Computed values

Within DFT-r2SCAN, higher manganese silicide Mn4Si7 (+0.8% uniaxial strain along [001]) is found to have a mean electron mass of 1.75 electron masses.

X2 phase yttrium monosilicate (+1.5% biaxial strain in the (010) plane) was studied in DFT-r2SCAN, where its mean electron mass equals 0.59 electron masses.

Within DFT-PBEsol, MgAl2SiO6 [R3] is found to have a mean electron mass of 0.38 electron masses.

Within revTPSS, ordered Ga0.5Al0.5P [R3m] (on the lattice of GaAlAs2) is found to have a mean electron mass of 0.11 electron masses.

Within GLLB-SC, lead sulphide [P63mc] is found to have a mean electron mass of 0.25 electron masses. In experiments on PbS (halite, Fm-3m), the electron mass is 0.16 m_e.

Ba2Cd2AsSbF2 [P4mm] was studied in optB88-vdW, where its mean electron mass equals 0.20 electron masses.

LaCuO3 [Ama2] was studied in optB88-vdW, where its mean electron mass equals 2.70 electron masses.

Within revTPSS, Kr [Fm-3m] (at 4.5 GPa) is found to have a mean electron mass of 0.38 electron masses. Experiment gives Kr (solid, Fm-3m) at ambient pressure an electron mass of 0.5 m_e (from Wannier series of methyl iodide impurity, impurity absorption spectra).

Cd2As2O7 [P-1] (on the lattice of Mg2As2O7) was studied in DFT (LDA), where its mean electron mass equals 0.31 electron masses.

SnClI [Pnma] was studied in optB88-vdW, where its mean electron mass equals 0.34 electron masses.

Within LAK, HfTiO4 [P4/nmm] (on the lattice of HfZrO4) is found to have a mean electron mass of 1.75 electron masses.

Within DFT-PBEsol, barium monoaluminate [P6322] (+2.4% biaxial strain in the (0001) plane, other dimensions held) is found to have a mean electron mass of 0.42 electron masses.

C10H14O4Pt [P-1] (-1% biaxial strain in the (001) plane) was studied in rVV10, where its mean electron mass equals 2.55 electron masses.

YSc2Al2N5 [C2/m] (+1% biaxial strain in the (001) plane, other dimensions held) was studied in DFT-PBEsol, where its mean electron mass equals 0.37 electron masses.

Pb3Sn2CdS6 [C2/m] was studied in MGGAC (remark: doubtful: the gap is so narrow that the bands may be inverted), where its mean electron mass equals 0.15 electron masses.

Within MS2, barium tin oxide [P4/mmm] (on the lattice of BaTiO3) is found to have a mean electron mass of 0.24 electron masses. Experiment gives BaSnO3 (Pm-3m) an electron mass of 0.35 m_e (film, 9e+19 carriers per cm³, La-doped, heteroepitaxial on SrTiO3, IR spectroscopy).